Th3NbIn2Sn3 in P63/mcm was studied in r²SCAN, where its enthalpy of formation equals -0.46 eV atom⁻¹. cubic BiPmRh4 in F-43m was studied in r²SCAN, where its enthalpy of formation equals -0.37 eV atom⁻¹. Within r²SCAN, monoclinic Mn3O12Sr3W2 in C2 is found to have an enthalpy of formation of -2.60 eV atom⁻¹. Within r²SCAN, Er2NiSb2 in R3m is found to have an enthalpy of formation of -1.11 eV atom⁻¹. Within r2SCAN+rVV10, orthorhombic Ca2InS4Sc in Cmmm is found to have an enthalpy of formation of -1.96 eV atom⁻¹. monoclinic B2CsO6Ta in C2/m was studied in r²SCAN, where its enthalpy of formation equals -2.74 eV atom⁻¹. orthorhombic Mg2O4Pt in Cmmm was studied in r²SCAN, where its enthalpy of formation equals -1.99 eV atom⁻¹. Within PBE, NaCaMoN3 in Cc is found to have an enthalpy of formation of -0.70 eV atom⁻¹. Within r²SCAN, trigonal Li6N2OSr in P-3m1 is found to have an enthalpy of formation of -0.90 eV atom⁻¹. tetragonal Mn4Pd in I4/mmm was studied in r²SCAN, where its enthalpy of formation equals -0.21 eV atom⁻¹. Within r2SCAN+rVV10, hexagonal tin(II) selenide in P63mc is found to have an enthalpy of formation of -0.40 eV atom⁻¹. When SnSe (Pnma) is measured, the formation enthalpy is -0.46 eV/atom (298.15 K). monoclinic BCsSe3Sn in Cc was studied in r2SCAN+rVV10, where its enthalpy of formation equals -0.55 eV atom⁻¹. Within r²SCAN, hexagonal HgO2Sr in P63/mmc is found to have an enthalpy of formation of -1.79 eV atom⁻¹. Within r2SCAN+rVV10, orthorhombic CsNO3Si2 in I212121 is found to have an enthalpy of formation of -2.48 eV atom⁻¹. Within r2SCAN+rVV10, hexagonal Cu5NaS3 in P6322 is found to have an enthalpy of formation of -0.44 eV atom⁻¹. double perovskite IrLa2NiO6 was studied in r²SCAN, where its enthalpy of formation equals -2.40 eV atom⁻¹.